| formula | space group | system | measured | functional | remark | net magnetization [Bohr magnetons per atom] |
|---|---|---|---|---|---|---|
| niobium iron boride NbFeB | P-62m | - | - | revPBE | doubtful | 0.06 |
| CaCoNiAs2 | I-4m2 | -2% biaxial strain in the (110) plane | - | GGA-PBEsol | - | 0.15 |
| Cr3CoS4Br4 | - | two-dimensional (2D) nanosheet | - | GGA-PBE | - | 0.75 |
| cobalt manganese oxide CoMnO2 | R-3m | - | - | WC | - | 0.50 |
| lead ferrotantalate | P4/mmm | +0.8% biaxial strain in the (001) plane | - | r²SCAN | not the ground state | 0.49 |
| Co5SbO12 | C2/m | - | - | HSE | - | 0.22 |
| magnesium chromium niobium oxide MgCr2Nb2O9 | Cmc2_1 | - | - | PBE+U | - | 0.43 |
| Rh2Co3Cu3Al8 intermetallic | Pmm2 | +1.12% shear strain between [100] and [010] | - | GGA-PBEsol | - | 0.04 |
| Fe3Pt2Pd3Ag4 | P2/m | - | - | PW91 | not the ground state | 0.92 |
| manganese platinum antimonide MnPtSb | F-43m | - | saturation moment per atom = 1.33 μB (C1_b half-Heusler) | HSE | - | 1.43 |
| manganese cobalt germanide Mn3Co3Ge2 | Amm2 | - | - | PW91 | - | 1.03 |
| CoPd2Ni intermetallic | Cmmm | - | - | GGA-PBE | - | 0.84 |